T-phase (P42/nmc) ZrO2 (101) film with 5 layers of metal ions and vacuum on both sides, indexed on a 3.6 × 3.6 × 5.2 Å cell, with 2 × (O replaced by NH) on each face per 45 Å² cell
functional: r2SCAN+rVV10
remark: not checked against measurements
distance between cation planes 1 and 2, counting inward from the surface (average of top and bottom faces): 2.917 Å
distance between cation planes 2 and 3, counting inward from the surface (average of top and bottom faces): 2.949 Å

isolated slab with 6 metal-atom layers built from bulk P21/c HfO2 in the (100) orientation, bare
functional: r2SCAN+rVV10
remark: not checked against measurements
distance between cation planes 1 and 2, counting inward from the surface (average of top and bottom faces): 2.189 Å
distance between cation planes 2 and 3, counting inward from the surface (average of top and bottom faces): 2.787 Å
distance between cation planes 3 and 4, counting inward from the surface (average of top and bottom faces): 2.234 Å